Calculated properties

- non-crystalline In-Zn oxide of metal composition In:Zn = 1:3, O atom (neighbours Zn at 1.92 Å (which has 4 O), Zn at 1.93 Å (4 O), In at 2.06 Å (5 O), Zn at 2.32 Å (4 O); 3.52 Å from the defect) at an O vacancy (charge +2; the missing O was bonded to 2 In and 1 Zn; nearest metals In at 2.4 Å, In at 2.4 Å, Zn at 2.7 Å, Zn at 3.0 Å and Zn at 3.4 Å), smeared by 1 eV, energy axis anchored to the peak position measured for ZnO: LAK with a full core hole on r²SCAN geometries (remark: such values missed their lab check; a learned potential made the glass) O K-edge XANES onset energy at σ = 0.25 Mb 531.59 eV, center of gravity of the O K-edge absorption from 528 to 548 eV 538.48 eV, E_peak (O K-edge XAS, peak 1 of 3) 533.9 eV, absorption peak position E_peak at the O K edge (peak 2 of 3) 536.7 eV, position of the 3rd of 3 oxygen K-edge X-ray absorption peaks 540.6 eV